Simulation summary

Zr₂MgIn (space group No. 139) was studied in MACE-MPA-0 (machine-learned potential), where its volume equals 22.1 Å³ per atom.

W₂Ru₅Al (space group No. 38) was studied in PET-OMAD-S (machine-learned potential), where its bulk modulus equals 282 GPa.

LuSc₂F₉ (space group No. 148) was studied in PET-MAD-S 1.6 (machine-learned potential), where its bulk modulus equals 88 GPa.

Within SevenNet-l3i5 (machine-learned potential), ScHfTi2O4 (space group P2/m) is found to have a volume of 10.8 Å³ per atom.

Within DFT-PBEsol, Ba₂VSbO₆ (space group No. 225) is found to have an elastic constant C44 of 98.49 GPa, a largest spin moment on one atom of 1.586 μB, a Poisson's ratio (Hill average) of 0.256, a longitudinal speed of sound in a polycrystal of 6.333 km/s, a transverse speed of sound in a polycrystal of 3.627 km/s and an elastic Debye temperature of 509.3 K.

tricobalt nitride (space group No. 182) was studied in HISS (remark: doubtful: the cell isn't fully relaxed), where its density of states within about 0.2 eV of the Fermi level equals 0.263 states/eV per atom, its spin polarisation near the Fermi level equals -35.04 % and its largest spin moment on one atom equals 2.180 μB.

Na₂ZnSnSTe₃ (space group No. 8) (in the unit cell of Ag₂ZnSnSTe₃) was studied in DFT-r2SCAN (remark: without LO-TO splitting), where its highest zone-center phonon equals 338 cm⁻¹.

Within DFT-HSE06, Mg₃SnS₄ (space group No. 123) (+5.4% shear deformation between [100] and [001]) is found to have a lowest optical phonon at the zone centre (negative if imaginary) of 56.12 cm⁻¹.